DFT results

According to HISS, PtIrSc2(110) in P4/mmm, tetragonal (slab thickness = 4.5 Å) has a work function Φ of 3.7 eV.
At the r²SCAN+D3(BJ) level, a two-dimensional crystal of TaHfSe2Te2 in C2/m, monoclinic (1 monolayer) (remark: doubtful) shows a work function Φ of 4.8 eV.
At the LDA level, Al3AgNi2(110) in P4/mmm, tetragonal (slab thickness = 4.1 Å) shows a work function Φ of 4.6 eV.
According to LDA, a thin (11-20)-oriented layer of GaInTe (around 8 Å in thickness) has a work function Φ of 4.2 eV.
According to r²SCAN, AgAu(001) in Imma, orthorhombic (slab thickness = 16.2 Å) has a work function Φ of 4.6 eV.
At the TASK level, Sn2Ag2Au3(100) in C2/m, monoclinic (slab thickness = 9.9 Å) shows a work function Φ of 4.0 eV.
At the LDA level, the (10-10) surface of Mg6In2Ga in P-62m (6.9 Å film) shows a work function Φ of 4.2 eV.
At the LDA+U level, a thin (001)-oriented layer of Sn2Lu (around 8 Å in thickness) shows a work function Φ of 4.2 eV.
At the r²SCAN level, W3Ta5(110) in P4/mmm, tetragonal (slab thickness = 9.1 Å) shows a work function Φ of 4.8 eV.
At the v2-sregTM level, the (001) surface of TiPSe in Immm (12.0 Å film) shows a work function Φ of 5.3 eV.
At the GGA-PBEsol level, the (110) surface of AgCuIn2Bi2 in F222 (4.8 Å film) (remark: doubtful) shows a work function Φ of 4.1 eV.
According to HISS, IrFe2(110) in C2/m, monoclinic (slab thickness = 7.9 Å) (remark: doubtful: the run may have ended in a false, metastable or unconverged electronic or spin state) has a work function Φ of 4.1 eV.
According to r²SCAN, NiRh2Ta(100) in I4/mmm, tetragonal (slab thickness = 7.7 Å) has a work function Φ of 4.6 eV.
At the HSE06 level, Al2NiY(100) in Cmmm, orthorhombic (slab thickness = 4.2 Å) shows a work function Φ of 3.7 eV.
According to HSE06, AlCu2(001) in I4_1/amd, tetragonal (slab thickness = 11.1 Å) has a work function Φ of 4.4 eV.
At the r²SCAN level, PdMnS2(11-20) in R-3m, rhombohedral (slab thickness = 4.7 Å) shows a work function Φ of 5.0 eV.